First-principles data

ωB97X-D3(BJ) gives the homogeneous gas reaction in which Mo(CH2CHCHCH2)2 oxidatively adds HI to afford MoH(CH2CHCHCH2)2I a Mo partial charge in the first reactant (Hirshfeld scheme) of 0.45 e, a length of the reacting I–H bond in the second reactant of 1.61 angstrom, a Mayer bond order (MBO) of the reactive I–H bond in the second reactant of 0.99 and a Hirshfeld (stockholder) charge of iodine in the second reactant of -0.06 e.